DFT results

[DFT (r2SCAN)] Y solute atom at the [0001]-tilt Σ7 (21-30) symmetric GB in hexagonal close-packed Ru, solute concentration at the boundary of 1 atom/0.61 nm² (remark: not checked against measurements; the host has moments that may be an artifact): free surface segregation energy E_seg (bulk Ru substitutional reference, as-cleaved solute site, exothermic negative) = -3.80 eV